First-principles data

We ran DD-PBE0 on HSE06 geometries on C on N's site next to a vacancy of N in wurtzite AlN in P63mc (charge +1, spin 1/2, about Cs symmetry, nucleus: Al with 3 N at 1.83 to 1.85 Å, with the most spin, mean of 2 alike) (remark: the isotropic part lacks core polarization) and found that its ²⁷Al Fermi contact coupling A_iso is 53.5 MHz and its axial hyperfine coupling constant b of ²⁷Al with A∥ = a + 2b is 12.3 MHz. We ran DD-PBE0 on HSE06 geometries on an Al vacancy (V_{Al}) in θ-Al2O3 (charge -1, spin 1, on the Al site with 4 O at a mean 1.77 Å, about C2h symmetry, nucleus: Al with 4 O at 1.73 to 1.80 Å, 3.2 Å from the atom with the most spin, mean of 2 alike) (remark: the isotropic part lacks core polarization) and found that its ²⁷Al Fermi contact coupling A_iso is -0.20 MHz and its axial hyperfine coupling constant b of ²⁷Al with A∥ = a + 2b is 0.30 MHz.